Simulation summary

bare Ru(0001), reaction C2H3O2* + H2O → AcOH + OH* at a full inhibitor layer of acetic acid (bound by AcOH → C2H3O2* + ½ H2; 7.6 per nm²), 1.57 nm² cell, gas at 10 Pa by transition-state theory on r2SCAN+rVV10 (remark: this method missed its lab check on layers' densities and losses) => log10 of the reverse rate constant in s⁻¹ at 250 °C 12.7, Arrhenius-form activation energy for release of the gaseous product from the surface at 250 °C 1.01 eV, log10 A (s⁻¹) for desorption of the gaseous product at 250 °C 19.2, decadic logarithm of the rate constant for release of the gaseous product from the surface in s⁻¹ at 250 °C 9.4, log10 of the reactive sticking coefficient at 250 °C -12.8
a free-standing (100) film of 6 cation layers cut from brookite (Pbca) TiO2, indexed on a 9.2 × 5.4 × 5.1 Å cell, bare by LDA on r2SCAN+rVV10 geometries (remark: not checked against measurements; these methods wrongly put other TiO2 phases below rutile) => formation energy from the bulk rutile polymorph (P42/mnm) 319.1 meV per cation, parent-crystal energy referenced to the bulk P42/mnm rutile phase -31.7 meV per cation
CHCHCHCHCH(a) → CHCHCHCHC(a) + H(a) on the Rh(111) facet by rev-vdW-DF2 => C–H distance in the transition state, breaking bond 1.57 Å, absolute value of the transition-state imaginary frequency, frozen slab 776 cm⁻¹, net Bader charge of the adsorbate at the transition state -0.45 e, zero-point energy correction to the forward activation energy -0.12 eV
gaseous SiF2(NHMe), name: difluoro(methylamido)silicon by binary-encounter-Bethe (BEB) theory on Hartree-Fock orbitals with an ωB97M-V threshold (remark: not checked against measurements) => total ionisation cross section σ_ion for 10 eV electrons 0.151 Å², total ionisation cross section σ_ion for 12 eV electrons 0.388 Å², total ionisation cross section σ_ion for 15 eV electrons 0.902 Å², total ionisation cross section σ_ion for 20 eV electrons 2.23 Å², total ionisation cross section σ_ion for 30 eV electrons 5.10 Å², total ionisation cross section σ_ion for 50 eV electrons 7.91 Å²